formula, space group, system, method, remark, result
Ta(NH)F2* isomerization to Ta(HF)NF* on ε-TaN(10-11) (N termination), -, -, optB88-vdW//rev-vdW-DF2, the same calculation in rev-vdW-DF2 missed its lab check, "intrinsic activation energy of the surface step, from the adsorbed reactant 2.22 eV"
α-Al2O3, -, "point defect Ge_Al, charge state 0, total spin 1/2, approximate point group C3", hybrid DFT (HSE06), this charge is never the stable one, summed spin population Σρ(Al) 0.02 electrons; summed spin population Σρ(Ge) 0.39 electrons; summed spin population Σρ(O) 0.59 electrons
gas-phase dissociative attachment (e + Co(NH2)2 → NH2⁻ + Co(NH2)), -, -, r2SCAN-D4//ωB97X-D3(BJ), not checked against measurements, thermochemical onset at 0 K 2.92 eV
Cs7O, P-6m2, r2SCAN structure, r2SCAN + spin-orbit coupling + Boltzmann transport with a constant mean free path, the same calculation in r2SCAN missed its lab check, apparent carrier concentration from the magnitude of the mean Hall coefficient at 295 K 0.531 ×10²² cm⁻³; Hall mobility per nanometre of carrier mean free path (T = 295 K) 1.72 cm² V⁻¹ s⁻¹
SiF4 adsorbed on Ni-terminated δ-Ni2Si(100) (axes b < a < c), -, -, detailed balance with unit sticking on r2SCAN+rVV10//rev-vdW-DF2, the same calculation in rev-vdW-DF2 missed its lab check on binding energies, base-10 logarithm of the desorption rate constant in s⁻¹ at 200 °C 11.2; base-10 logarithm of the desorption rate constant in s⁻¹ at 300 °C 11.7; base-10 logarithm of the desorption rate constant in s⁻¹ at 400 °C 12.0
α-quartz SiO2, P3221, "As on Si's site next to Ge on Si's site, charge +1", DFT (r2SCAN), such values missed their lab check, "O 1s binding energy shift relative to defect-free bulk in the initial-state approximation (single atom 0.7 Å from the defect centre) 2.63 eV; initial-state ΔE_B(O 1s), defective minus perfect crystal, for a single atom 2.3 Å from the defect centre (lower signed value of 2 site types there) 1.26 eV; initial-state O 1s core-level binding energy shift relative to the pristine crystal for an atom 2.3 Å from the defect center (higher value of 2 inequivalent site types at that distance) 2.50 eV; initial-state ΔE_B(O 1s), defective minus perfect crystal, for a single atom 2.7 Å from the defect centre (lower signed value of 2 site types there) 1.18 eV; initial-state O 1s core-level binding energy shift relative to the pristine crystal for an atom 2.7 Å from the defect center (higher value of 2 inequivalent site types at that distance) 2.49 eV; initial-state ΔE_B(O 1s), defective minus perfect crystal, for a single atom 2.9 Å from the defect centre (lower signed value of 2 site types there) 1.16 eV"
cubic In2O3, -, "N_O–Va_O complex, charge +1, atom: In with 4 O at 2.08 to 2.24 Å and 1 N at 2.10 Å, 2.1 Å from the defect", HSE06 ΔSCF on r2SCAN geometries, "such values missed their lab check, which had only other elements", ΔE_B(In 3d) relative to the same site in the perfect lattice 0.34 eV; In 3d core-level shift with respect to the site-averaged pristine bulk value 0.36 eV
"InGaZnO4 (amorphous, quench rate = 3 K/ps)", -, "Zn atom (bonded to 4 O; to 5 O without the defect; 2.32 Å from the defect) at an O vacancy (charge +2; the missing O was bonded to 2 Ga and 2 Zn; nearest metals Ga at 2.1 Å, Zn at 2.2 Å, Zn at 2.3 Å, Ga at 2.3 Å and In at 3.4 Å)", LAK on r2SCAN geometries, "such values missed their lab check; a learned potential made the glass; the sign means little, as η is near 1", C_Q (e²qQ/h) of ⁶⁷Zn -16.9 MHz
bare Ru(0001), -, "reaction Hf(NMe2)4 → C8H23HfN4* + H* (by C-H scission; Hf(NMe2)4 = tetrakis(dimethylamido)hafnium) at a full inhibitor layer of butanethiol (bound by BuSH → C4H9S* + ½ H2; 5.7 per nm²), less one molecule per cell,, 1.57 nm² cell", r2SCAN+rVV10, "not checked against measurements; a product has no bond to the surface, and might desorb", E(adsorbed products) − E(separated reactants) 0.46 eV
amorphous oxide of In and Ga in the atomic ratio 1:1, -, "O atom (bonded to 2 In and 1 Ga; 2.50 Å from the defect) at an O vacancy holding one H (charge -1; as H on metal; the missing O was bonded to 4 In; nearest metals In at 2.1 Å, In at 2.3 Å, In at 2.3 Å, In at 2.6 Å and Ga at 3.1 Å)", LAK on r2SCAN geometries, "such values missed their lab check; a learned potential made the glass; it may ionize in a larger cell; metals trap two of the electrons, and in HSE06 such forms are almost never as stable as charge +1", oxygen-17 quadrupolar coupling C_Q 4.25 MHz
Zr at the Σ7 (321)[-111] STGB of bcc Mo, -, "solute on the Mo site 2.3 Å away from the interface plane, boundary area of 0.93 nm² per solute atom", DFT (r2SCAN), this method missed its lab check, "ΔE_seg (bulk Mo substitutional reference, negative = exothermic segregation) -0.47 eV"
Si4O5N2 glass, -, "one HF molecule, bottleneck in one glass cell, saddle-point geometry, ring composition 8 Si + 3 N + 5 O, center-to-nearest-atom distance 1.91 Å in the unperturbed host, shortest contact r(H···O) = 1.80 Å", r2SCAN+rVV10, "a learned potential made the glass; for the intact gas, which may also react with the glass", net charge of the molecule from Bader analysis -0.04 e; intramolecular bond length 0.951 Å; greatest distance moved by any atom of the glass 0.52 Å; distortion energy of the glass matrix 0.59 eV